Calculated properties

HSE06 hybrid DFT gives the point defect Li$_{\mathrm{Cu}}$ in tetragonal Pt$_{2}$CuZn (P4/mmm, No. 123) (1 of 8 replaced) a ΔE$_{sub}$ of -0.78 eV.

PET-MAD-S 1.6 (machine-learned potential) gives the point defect As$_{\mathrm{Se}}$ in trigonal Cd$_{2}$SnS$_{2}$Se (P3m1, No. 156) (1 of 4 replaced) a ΔE$_{sub}$ of 1.24 eV.

DFT (PBEsol) predicts that the point defect As$_{\mathrm{Bi}}$ in cubic MgCu$_{4}$Bi (F$\bar{4}$3m, No. 216) (1 of 4 replaced) has a ΔE$_{sub}$ of -0.12 eV.

DFT (PBEsol) gives the point defect O$_{\mathrm{N}}$ (next to 6 Ti) in triclinic Ti$_{5}$Hf$_{2}$C$_{2}$N$_{5}$ (P$\bar{1}$, No. 2) (1 of 10 replaced) a ΔE$_{sub}$ of -1.60 eV.

DFT (PBEsol) gives the point defect C$_{\mathrm{N}}$ (next to 3 Cr and 3 Nb) in trigonal Cr$_{2}$NbMoN$_{4}$ (P3m1, No. 156) (1 of 16 replaced) a ΔE$_{sub}$ of 1.30 eV.

DFT-LDA predicts that the point defect Al$_{\mathrm{Sn}}$ (site 1 of 4) in trigonal ordered Sn$_{0.25}$Si$_{0.25}$Ge$_{0.5}$ (P3m1, No. 156) (1 of 12 replaced) (remark: doubtful: it includes the strain energy of another functional's geometry) has a ΔE$_{sub}$ of -0.30 eV.

MACE-MPA-0 (machine-learned potential) gives the point defect Zn$_{\mathrm{Au}}$ (site 1 of 3) in orthorhombic Y$_{4}$Au$_{3}$Al (Pmm2, No. 25) (1 of 12 replaced) a ΔE$_{sub}$ of 1.07 eV.

HSE06+D3(BJ) gives Bi substituting for Te (site 1 of 2) in TiTe2 (P63mc) (1 in 16) a ΔE$_{sub}$ of 1.36 eV.

r²SCAN+rVV10 gives the point defect Hf$_{\mathrm{Sc}}$ in orthorhombic Sc$_{2}$CrSbO$_{8}$ (Cmmm, No. 65) (1 of 8 replaced) a ΔE$_{sub}$ of -1.74 eV.

DFT (PBEsol) gives Bi substituting for Pb (7-fold site) in Pb3Zr2TiO9 (Cm) (1 in 9) a ΔE$_{sub}$ of 1.50 eV.

r²SCAN+SOC gives the point defect Au$_{\mathrm{Pd}}$ in tetragonal LaRhPdGa$_{2}$ (I$\bar{4}$m2, No. 119) (1 of 5 replaced) (remark: doubtful: it includes the strain energy of another functional's geometry) a ΔE$_{sub}$ of 0.57 eV.

r2SCAN meta-GGA predicts that the point defect Zn$_{\mathrm{In}}$ in tetragonal In$_{2}$Ga$_{2}$AlAs$_{5}$ (I$\bar{4}$m2, No. 119) (1 of 6 replaced) has a ΔE$_{sub}$ of 0.69 eV.

r2SCAN meta-GGA gives the point defect Al$_{\mathrm{Sn}}$ (site 2 of 3) in rhombohedral ordered Sn$_{0.3}$Ge$_{0.1}$Si$_{0.6}$ (R3m, No. 160) (1 of 12 replaced) a ΔE$_{sub}$ of -0.13 eV.

DFT-LDA gives the point defect C$_{\mathrm{B}}$ in cubic CsB$_{3}$H$_{3}$ (Fm$\bar{3}$m, No. 225) (1 of 24 replaced) (remark: doubtful: it includes the strain energy of another functional's geometry) a ΔE$_{sub}$ of 2.49 eV.

SevenNet-l3i5 (machine-learned potential) gives the point defect Se$_{\mathrm{P}}$ (site 1 of 3) in monoclinic Ga$_{4}$Al$_{2}$P$_{3}$As$_{3}$ (Pm, No. 6) (1 of 6 replaced) a ΔE$_{sub}$ of -0.22 eV.

DFT (PBEsol) gives the point defect Ca$_{\mathrm{Sr}}$ in hexagonal Sr$_{2}$H$_{3}$NO$_{6}$ (P$\bar{6}$2m, No. 189) (1 of 4 replaced) a ΔE$_{sub}$ of 0.10 eV.

DFT-LDA predicts that the point defect Cd$_{\mathrm{In}}$ in tetragonal LaPdIn$_{4}$Ga$_{2}$ (P4/mmm, No. 123) (1 of 16 replaced) (remark: doubtful: it includes the strain energy of another functional's geometry) has a ΔE$_{sub}$ of 0.05 eV.

r2SCAN meta-GGA predicts that the point defect La$_{\mathrm{Ca}}$ in tetragonal CaGa$_{4}$ (I4/mmm, No. 139) (1 of 9 replaced) (remark: doubtful) has a ΔE$_{sub}$ of -0.81 eV.

rev-vdW-DF2 predicts that the point defect Zn$_{\mathrm{Ga}}$ in orthorhombic Ba$_{2}$Pt$_{5}$Ga$_{4}$ (Fmmm, No. 69) (1 of 12 replaced) (remark: doubtful: it includes the strain energy of another functional's geometry) has a ΔE$_{sub}$ of 0.28 eV.

r2SCAN meta-GGA gives the point defect Cu$_{\mathrm{Zn}}$ in monoclinic Zr$_{3}$Pd$_{3}$Zn$_{2}$Al (Cm, No. 8) (1 of 12 replaced) a ΔE$_{sub}$ of 0.53 eV.

PET-OMat-S (machine-learned potential) gives the point defect Nb$_{\mathrm{Ti}}$ (next to 3 C and 1 N) in monoclinic Ti$_{8}$C$_{3}$N$_{2}$ (C2/m, No. 12) (1 of 16 replaced) a ΔE$_{sub}$ of 0.46 eV.

r²SCAN+rVV10 gives the point defect Zn$_{\mathrm{Cu}}$ in L10 AuCu (P4/mmm, No. 123) (1 of 16 replaced) a ΔE$_{sub}$ of -0.38 eV.

DFT (PBEsol) gives Bi substituting for Sn in YZnSn (P63/mmc) (1 in 12) a ΔE$_{sub}$ of 0.54 eV.

r2SCAN meta-GGA gives the point defect Cl$_{\mathrm{N}}$ in epsilon-TaN (P$\bar{6}$2m, No. 189) (1 of 18 replaced) a ΔE$_{sub}$ of 6.61 eV.

r2SCAN meta-GGA predicts that the point defect Pb$_{\mathrm{Sn}}$ in orthorhombic ZnGa$_{2}$SnN$_{4}$ (Pmm2, No. 25) (1 of 4 replaced) has a ΔE$_{sub}$ of 1.92 eV.

DFT (PBEsol) predicts that the point defect Zn$_{\mathrm{Cu}}$ in tetragonal YCuOSe (P4/nmm, No. 129) (1 of 8 replaced) has a ΔE$_{sub}$ of 1.17 eV.

rev-vdW-DF2 gives the point defect Sc$_{\mathrm{Zr}}$ in cubic ZrNbW$_{4}$ (F$\bar{4}$3m, No. 216) (1 of 4 replaced) (remark: doubtful: it includes the strain energy of another functional's geometry) a ΔE$_{sub}$ of 0.14 eV.

HSE06 hybrid DFT predicts that the point defect Lu$_{\mathrm{La}}$ (next to 1 Sn and 5 Te) in tetragonal La$_{5}$SnTe$_{4}$ (I4/m, No. 87) (1 of 15 replaced) has a ΔE$_{sub}$ of 1.00 eV.

r2SCAN meta-GGA gives the point defect I$_{\mathrm{Cl}}$ (next to 1 Ag) in double perovskite Cs$_{2}$AgAuCl$_{6}$ (I4/mmm, No. 139) (1 of 24 replaced) a ΔE$_{sub}$ of 0.81 eV.

SOGGA gives the point defect P$_{\mathrm{As}}$ in hexagonal LaPtAs (P6$_{3}$/mmc, No. 194) (1 of 12 replaced) (remark: doubtful: it includes the strain energy of another functional's geometry) a ΔE$_{sub}$ of -0.32 eV.

DFT (PBEsol) gives Ag substituting for Cu in ZrCuGe2 (P4/nmm) (1 in 8) a ΔE$_{sub}$ of 0.65 eV.

r²SCAN+D3(BJ)-ATM+SOC gives the point defect Ge$_{\mathrm{As}}$ (next to 3 Ga and 1 In) in triclinic In$_{3}$Ga$_{4}$As$_{2}$Sb$_{5}$ (P1, No. 1) (1 of 4 replaced) (remark: doubtful: it includes the strain energy of another functional's geometry) a ΔE$_{sub}$ of 0.84 eV.